Simulation summary

With DD-r2SCAN, we obtain for O_N in sinoite (disilicon dinitride oxide) (global-minimum configuration found for each charge state) (remark: not checked against measurements) a lowest principal value of the defect elastic dipole, q = +1, Fermi energy at the valence-band maximum (expansion positive) of -7.1 eV, an elastic dipole P_mid (intermediate eigenvalue, positive for outward expansion of the crystal), charge +1, EF = VBM of -5.1 eV and an elastic dipole tensor, max. principal value (q = +1, EF at VBM, > 0 for expansion) of -2.1 eV. With transition-state theory on optB88-vdW//r2SCAN+rVV10, we obtain for the reaction O-H* + SnCl4 → O-SnCl3* + HCl on amorphous Al2O3 with 7.2 OH per nm² (1.11 nm² cell, gas at 10 Pa) (remark: r2SCAN+rVV10 missed its lab check on sticking probabilities; one patch of a glass that a learned potential made; other bonds change too; the adsorbed product is no minimum; the products lie above the transition state; the slab has a lower form) a log10 of the site-normalized net reaction rate in s⁻¹ at 150 °C, with competing channels neglected of 2.5, a log10 of the site-normalized net reaction rate in s⁻¹ at 250 °C, with competing channels neglected of 4.0, a log10 of the site-normalized net reaction rate in s⁻¹ at 350 °C, with competing channels neglected of 3.8 and a log10 of the site-normalized net reaction rate in s⁻¹ at 450 °C, with competing channels neglected of 3.4. Calculations on e + CH2BrI → Br + CH2I+ + 2e (dissociative ionization, gas phase) with CCSD(T)//ωB97X-D3(BJ) yield a thermodynamic threshold (T = 0 K) of 10.96 eV. Calculations on intact adsorbed O2 on CoSi2(111) (bare, Si-Co-Si termination) (θ = 0.91 nm⁻²) with r2SCAN on r2SCAN+rVV10 geometries (remark: at best metastable, as a reacted form is lower; a bond of the surface opens) yield a work function after adsorption of 5.63 eV. With r²SCAN, we obtain for the C_O–Mg_Zr center in monoclinic zirconium(IV) oxide (charge +2, at a 3-fold site of O, C1 symmetry, local vibrational mode: the 3rd highest of 3) (remark: its lab check passed, but had no case like this; may lie within the host's longitudinal optical band) a harmonic isotopic shift Δν relative to ¹²C on ¹³C labeling of the defect's C atom of -7.0 cm⁻¹. With PBEsol on r2SCAN+rVV10 geometries, we obtain for anatase TiO2 co-doped with 1 Ba substituting for Ti and 2 interstitial H per 8 formula units (lowest-energy configuration found, zero stress, space group Cm, ideal anatase axes with a ≤ b) (remark: not checked against measurements) an average BEC of Ti along a of 6.07 e, an average Born effective charge of Ti along the b axis of 6.10 e, an average Born effective charge of Ti along the c axis of 5.61 e, an average BEC of Ba along a of 2.61 e, an average Born effective charge of Ba along the b axis of 2.54 e and an average Born effective charge of Ba along the c axis of 3.20 e. Calculations on hexagonal Sn3Zr5B (space group P63/mcm) (crystal structure from r2SCAN) with r2SCAN + spin-orbit coupling + Boltzmann transport with a constant mean free path (remark: not checked against measurements) yield a three-axis average of the transverse orbital MR at a field-mean free path product of 100 T nm of 3.7 %, a three-axis average of the transverse orbital MR at a field-mean free path product of 1000 T nm of 64 %, a longitudinal orbital MR ratio [ρ(B) − ρ(0)]/ρ(0) at Bℓ = 100 T nm, three-axis mean of 1.5 % and a longitudinal orbital MR ratio [ρ(B) − ρ(0)]/ρ(0) at Bℓ = 1000 T nm, three-axis mean of 17 %. Calculations on the band of the less bonded N-H stretch of hydrogen-bonded NH2 bonded to Ga (3 modes per cell) on GaN(0001) with a full mixed monolayer on the first-layer Ga atoms (75% NH2, 25% NH3) (1.0 nm² per periodic cell) with rev-vdW-DF2 (remark: not checked against measurements; the slab has an unscreened polarization field) yield an IR band intensity per simulation cell (electric field along the surface normal) of 0.0 km/mol. With scalar-relativistic CCSD(T), we obtain for the Kr–Cd pair (neutral atoms, isolated) (lowest-energy state found, with respect to the isolated atoms) (remark: not checked against measurements) a two-body interaction energy at 2.8 Å separation of 0.526 eV, a two-body interaction energy at 3 Å separation of 0.293 eV, a two-body interaction energy at 3.25 Å separation of 0.133 eV and a two-body interaction energy at 3.5 Å separation of 0.052 eV. Calculations on an isolated pair of neutral He and Ag atoms (lowest electronic state found, head-on collision, by centre-of-mass energy) with scalar-relativistic MP2 (remark: not checked against measurements) yield a r_min at 1 eV of 1.752 Å, a r_min at 3 eV of 1.413 Å, a r_min at 10 eV of 1.122 Å, a r_min at 30 eV of 0.881 Å, a r_min at 100 eV of 0.632 Å and a r_min at 300 eV of 0.4437 Å. Calculations on F on O's site in a stack of amorphous SiO2 between Ru(0001) electrodes with 1.1 more O per nm² (10.4 Å from the electrode's outer plane at interface 1, in the amorphous SiO2, at a site bonded to 2 Si, 10.5×10¹³ per cm²) with r²SCAN (remark: one site in one model; the defect moves or rebonds away from this site; another charge is nearly as low) yield a stable charge state for EF at the electrode Fermi level of 0.00 e, a number of electrons transferred from the defect to the electrode (Bader) of -0.01, a Bader charge of the F atom of -0.88 e and a d_min of the F atom (bond to Si) of 1.57 Å. With ωB97M-V//ωB97X-D3(BJ), we obtain for the gas-phase dissociative electron attachment e⁻ + ZrCp(OH)2 → ZrCp(OH)⁻ + OH (remark: not checked against measurements; a ground state's spin is unsure) a thermodynamic threshold (T = 0 K) of 5.31 eV. With LDA, we obtain for Hf-doped wurtzite ZnO with Hf on 2.08% of cation sites and charge-compensating vacancies on 2.08% of cation sites (unstressed, disorder represented by a single Zn46HfO48 quasirandom cell) (remark: not checked against measurements) a longitudinal sound velocity v33^D of 6.15 km s⁻¹. Calculations on a surface Si atom (bonded to 3 Si, and to Cl of the adsorbate; 0.4 Å below the adsorbate-free surface's top heavy atom; one of 2 alike) beside intact adsorbed GaCl3 on bare Si(100) in the p(2×2) buckled-dimer reconstruction (θ = 0.85 nm⁻²) with HSE06 ΔSCF on r2SCAN+rVV10 geometries (remark: its lab check passed, but had no case like this; partly dissociated, with a bond stretched by over 18%; at best metastable, as a reacted form is lower) yield a Si 2p3/2 core ionization energy (relative to the vacuum level of the surface with no adsorbate, calibrated using one experimental peak) of 105.03 eV and a XPS chemical shift of Si 2p3/2 from the substrate component of 0.73 eV. Calculations on Au migration by the vacancy mechanism in TiAlN2 (space group I41/amd) (an ordered alloy, on N's site, paired with a vacancy of N) with PBEsol on r2SCAN geometries (remark: the same calculation in r2SCAN missed its lab check; diffusion in real samples may be far faster) yield an activation energy for diffusion including the vacancy formation energy relative to N2 of 6.34 eV. Calculations on the aqueous conversion of [Zr(H2PO4)(OH)(H2O)6]²⁺ (dodecahedral, singlet, ligand bound by 1 phosphoryl O, protonated at phosphoryl O ×2) to [Zr(HPO4)(H2O)6]²⁺ (dodecahedral, singlet, ligand bound by 2 phosphoryl O, protonated at phosphoryl O) (balanced by liquid water; ligand, in any protonation state: phosphate) with PBE0-D3(BJ)/SMD//B3LYP-D4 with no outer waters (remark: not checked against measurements) yield a ΔG°(25 °C) of -9.4 kJ mol⁻¹. With HSE, we obtain for an O vacancy with added S near the interface of amorphous HfO2 on amorphous InGa3Zn2O8 (0.2 Å into the amorphous HfO2 from interface 1) (remark: one site in one model) a net spin moment, q = +1 of 1 μB, a d_min of the S atom (bond to Zn, q = +1) of 2.36 Å, an IAO charge on the sulfur atom (q = +1) of -0.35 e and a largest Hirshfeld atomic magnetic moment, on S, in charge state +1 of 0.57 μB. With HSE, we obtain for an O vacancy in amorphous In2O3 (Fermi level at the conduction band minimum, against ½O2) (remark: a learned potential made the glass; not checked against measurements) a standard deviation of the defect formation energy across sites (q = +2) of 0.63 eV. Calculations on a Ru atom (bonded to 10 C) of gaseous bis(ethylcyclopentadienyl)ruthenium (Ru(EtCp)2) (isolated molecule) with HSE06 ΔSCF on r2SCAN+rVV10 geometries (remark: its lab check passed, but lacked some of these elements; its calibration, in a metal, may not carry over; less sure for a transition metal in a compound) yield a Ru 3d5/2 core ionization energy (vacuum-level reference, calibrated using one measured peak) of 285.49 eV. Calculations on the gas-phase ion-pair formation e⁻ + GaMe2Et → GaMe2⁺ + C2H5⁻ + e⁻ with PBE0-D3(BJ)//ωB97X-D3(BJ) (remark: not checked against measurements) yield a thermodynamic threshold (T = 0 K) of 9.18 eV. Calculations on the elementary step MoN(CO)* + * → Mo(CO)* + N* on Mo(110) with r2SCAN+rVV10//rev-vdW-DF2 (remark: this method puts whole depositions too far uphill) yield a reaction energy for separately adsorbed reactants and products of 0.47 eV. With ωB97M-V/SMD//B3LYP-D4, we obtain for the first intermediate in the aqueous cleavage of the Si-O bond of Si(OH)2-O in the ring Si(OH)2O(SiH2O)2 (a cluster model of strained SiO2) by HF with H3O⁺ (3 further explicit waters, etchant at 1 mol/L, its parts already together, associative path; at this point: adduct) a Wiberg bond order (WBO) of the silicon–oxygen bond to the leaving group of 0.51, an IAO atomic charge at the Si centre of 1.92 e, an intrinsic atomic orbital (IAO) charge of the departing oxygen of -1.00 e and a Wiberg bond order (WBO) of the new silicon–fluorine bond of 0.50. Calculations on Zr on Hf's site next to interstitial H in monoclinic HfO2 (space group P21/c) (net spin 1 μB at charge 0 and 0 μB at charge -1, in a metastable form at charge 0) with DD-r2SCAN (remark: one charge is never the lowest (negative U)) yield a transition level ε(0/-) measured from the VBM of 3.12 eV and a transition level ε(0/-) measured down from the CBM of 3.46 eV. With ωB97M-V without VV10//ωB97X-D3(BJ), we obtain for gaseous PH2(vinyl) (name: vinylphosphine) (remark: not checked against measurements) a static isotropic electronic polarizability α_iso of 8.07 Å^3. With GGA-PBEsol, we obtain for Y-doped rocksalt Al0.67Sc0.33N with 12.5% of the cation sites substituted (unstressed, disorder represented by a single Al26Sc16Y6N48 quasirandom cell) (remark: not checked against measurements) a unit-cell parameter a of 4.340 Å. With rev-vdW-DF2//r2SCAN+rVV10, we obtain for HCl adsorbed on bare bixbyite Y2O3(111) (coverage 0.52 per nm², reacted: split into Cl (on Y) and H (on O), 1 Cl-H bond opened) (remark: not checked against measurements; other products may be lower) an energy change on reactive adsorption of the gas-phase molecule (negative if exothermic) of -3.20 eV. With transition-state theory on r2SCAN+rVV10, we obtain for the reaction O-MoCl4* + iPrOH → O-MoCl3(OiPr)* + HCl (co-reactant's ligand exchange; following O-H* + MoCl5 → O-MoCl4* + HCl; the grafted Mo is bonded to one O of the surface) on α-cristobalite SiO2(101) with 4.9 single silanols per nm² (1.63 nm² cell) (remark: this method missed its lab check on barriers; the products lie above the transition state) a common logarithm of the rate constant in s⁻¹ for the adsorbed reactant to cross the barrier at 100 °C of 3.2, a common logarithm of the rate constant in s⁻¹ for the adsorbed reactant to cross the barrier at 200 °C of 5.1, a common logarithm of the rate constant in s⁻¹ for the adsorbed reactant to cross the barrier at 300 °C of 6.4 and a common logarithm of the rate constant in s⁻¹ for the adsorbed reactant to cross the barrier at 400 °C of 7.3. Calculations on layer of Br adatoms on the Si-terminated (110) surface of Mo5Si3 (slab cell with a surface area of 1.01 nm²) with r2SCAN+rVV10//rev-vdW-DF2 (remark: not checked against measurements) yield an adsorbate formation energy averaged over the layer, 8.0 nm⁻², with the chemical potential set by Br2(g) of -1.78 eV and an adsorbate formation energy averaged over the layer, 9.0 nm⁻², with the chemical potential set by Br2(g) of -1.63 eV. Calculations on the gas-phase dissociative electron attachment e⁻ + RuCpEt(CO) → RuCpEt⁻ + CO with PBE0-D3(BJ)//ωB97X-D3(BJ) (remark: not checked against measurements) yield a thermodynamic threshold (T = 0 K) of 1.98 eV. Calculations on the elementary step CH3* + * → CH2* + H* on Pt(111) with RPBE//rev-vdW-DF2 (remark: not checked against measurements) yield a reaction energy for separately adsorbed reactants and products of 0.28 eV. Calculations on a freestanding [100]-oriented nanowire, 0.79 nm in diameter, of cubic elemental tantalum (space group Im-3m) (periodic cell of 9 atoms, current parallel to the wire, at 300 K) with PBEsol on rescaled r2SCAN geometries (remark: not checked against measurements; functionals differ widely on its moments; its moments gain little, and may vanish with more k-points) yield a G_ball (ΔEF = -0.2 eV) of 10.9 G₀, a G_ball (ΔEF = -0.1 eV) of 13.1 G₀, a G_ball (ΔEF = +0.1 eV) of 9.86 G₀ and a G_ball (ΔEF = +0.2 eV) of 8.75 G₀. With ωB97M-V/SMD//B3LYP-D4 with no outer waters, we obtain for the aqueous conversion of [In(HCO3)(OH)(H2O)4]⁺ (octahedral, singlet, ligand bound by 1 O, protonated at O) to [In(CO3)(H2O)4]⁺ (octahedral, singlet, ligand bound by 2 O) (balanced by liquid water; ligand, in any protonation state: carbonate) (remark: not checked against measurements) a ΔG°(25 °C) of 15.9 kJ mol⁻¹.